With LDA, we obtain for a bilayer of SnSSe (S-Sn-Se from the bottom) on SnSSe (Se-Sn-S from the bottom) in AcB BaC stacking (stacking written from the bottom layer up, anion sites capitalized) (remark: not checked against measurements) an energy relative to AcB CbA stacking of 60.42 meV per unit cell and an interlayer spacing between the facing atomic planes of 3.613 Å.